Task: estimate the r²SCAN+SOC result for orthorhombic AlGeSiTi₂ in #44 (in the unit cell of Hf₂AlSiGe).
Answer: density of states within about 0.2 eV of the Fermi level 0.646 states/eV per atom

Q: What does HSE06 give for Ba2Y2LiAg3 in I4mm (-1.5% uniaxial strain along [001])?
A: The density of states within about 0.2 eV of the Fermi level is 0.749 states/eV per atom, the energy relative to the unstrained cell is 0.978 meV/atom and the uniaxial stress, positive in tension is -0.801 GPa.